Calculated properties

* scheelite-type BaWO4 [I41/a]: revPBE electronic contribution to the dielectric constant 3.25
* ThSi2-type barium digermanide: HSEsol calculated bandgap 0.00 eV [observed: BaGe2 (orthorhombic, Pnma): band gap 1.0 eV]